At the transition-state theory on r2SCAN+rVV10 level, the reaction MoO2Cl2 → MoO2Cl* + Cl* at a full inhibitor layer of acetylacetone (enol) (bound by Hacac + OH* → C5H7O2* + H2O; 3.3 per nm²), less one molecule per cell, on amorphous HfO2 with 6.7 OH per nm² (1.19 nm² cell, gas at 10 Pa) (remark: not checked against measurements; from a constrained structure, not a true saddle; one patch of a glass that a learned potential made; the top may be a constrained point on the way into the layer; with estimated vibrations) shows a log10 of the prefactor of the reaction from the adsorbed state in s⁻¹ (400 °C) of 13.2 and a log10 of the rate constant of the reaction from the adsorbed state in s⁻¹ (400 °C) of 2.9.
At the ωB97X-D3(BJ) level, gaseous Ir(CH3O)(CO)3 shows a dipole moment of 0.71 D.
According to transition-state theory on optB88-vdW//r2SCAN+rVV10, the reaction O-[C6H12BO2]* + MoO2Cl2 → O-MoOCl2(O[C6H12BO2])* at a full inhibitor layer of pinacolborane (bound by HBpin + H* → BC6H12O2* + H2; 2.8 per nm²) on OH-terminated amorphous SiO2 (4.1 OH nm⁻²) (supercell area 1.45 nm², p_gas = 10 Pa) (remark: not checked against measurements; an unconfirmed saddle; one patch of a glass that a learned potential made; the product can fall back, so it assumes a further step that takes 1 s; the reference layer relaxed to a lower form; the slab has a lower form; with estimated vibrations) has a log10 of the net rate per site in s⁻¹, ignoring competing reactions (250 °C) of -11.5, a log10 of the net rate per site in s⁻¹, ignoring competing reactions (400 °C) of -12.0 and a log10 of the net rate per site in s⁻¹, ignoring competing reactions (550 °C) of -12.2.
According to r2SCAN+rVV10, the etch step (*Si)2(*SiH)SiF + HF(g) + H2O(g) → (*Si)2SiF2 + *SiH2 + H2O(g) (HF breaking the Si-Si dimer bond, with H2O as the proton's relay; doped with As; As in place of a subsurface Si, two bonds from the site) on (2×1) Si(100) with one hydrogen atom chemisorbed on each atom of the surface dimers (1.18 nm² surface cell) (remark: not checked against measurements; a state is metallic, and so sensitive to the k-mesh) has a co-adsorption energy of both molecules before reaction (negative if bound) of -0.85 eV.
At the r2SCAN (VASP) level, Mg_Ru at the (111) intrinsic stacking fault in Ru [Fm-3m, No. 225] shows a Bader charge of Mg (on the site nearest the fault plane) of 1.5 e, a shortest Mg-Ru distance (on the site nearest the fault plane) of 2.698 Å, a displacement of Mg off its site (on the site nearest the fault plane) of 0.08 Å, a Bader charge of Mg (far from the fault) of 1.5 e, a shortest Mg-Ru distance (far from the fault) of 2.741 Å and a displacement of Mg off its site (far from the fault) of 0.00 Å.
At the rev-vdW-DF2 level, the reaction NH3* → NH2* + H* on Mo(110) precovered with 2.7 CH2CHCH2 per nm² (1.12 nm² cell) (remark: the barrier may be too high, as the path starts above the reactants' lowest state) shows a N-H distance in the transition state (breaking bond) of 1.36 Å, a magnitude of the transition state's imaginary frequency (rigid slab) of 1259 cm-1, a net Bader charge on the adsorbate in the transition state of -0.32 e and a zero-point correction to the forward barrier of -0.17 eV.
According to r²SCAN, an O atom (bonded to 1 In, 1 Ga and 2 Zn; 3.47 Å from the defect) at interstitial H (charge -1; as a hydroxyl; nearest metals Zn at 2.5 Å, Zn at 2.6 Å, In at 2.6 Å, In at 2.8 Å and Ga at 2.9 Å) in amorphous InGaZnO4 (a-InGaZnO4) (remark: such values missed their lab check; a learned potential made the glass; metals trap two of the electrons, and in HSE06 such forms are almost never as stable as charge +1; includes a lasting rearrangement of the glass) has a quadrupole coupling C_Q of ¹⁷O of -2.55 MHz and a field-gradient asymmetry η of 0.38.
According to optB88-vdW//rev-vdW-DF2, the Langmuir–Hinshelwood step SiI* + H* → HI* + Si* on Si-terminated TaSi2(10-12) (remark: not checked against measurements) has a reaction energy (each species adsorbed separately) of 1.25 eV.
At the rev-vdW-DF2 level, F_Ir in Ir(111) (site depth 4.4 Å) (remark: this method missed its lab check on pure metals) shows a substitution energy (F taken from gaseous HF minus ½ H2, Ir returned to solid Ir) of 4.56 eV.